r2SCAN on r2SCAN+rVV10 geometries run on α-cristobalite SiO2(101) with 4.9 single silanols per nm², surface O atom (bonded to Si, and to Mn of the adsorbate; 0.4 Å below the adsorbate-free surface's top heavy atom) beside the adsorbed product of the step O-Mn(EtCp)* + H2O → O-Mn(OH)* + EtCpH (earlier: Mn(EtCp)2 binds at O-H and loses EtCp as EtCpH), coverage 0.61 per nm² (remark: the product may have lower forms) finished: Bader charge of O (ground state) = -1.51 e, Bader charge of O (with the core hole, counting its charge) = -0.85 e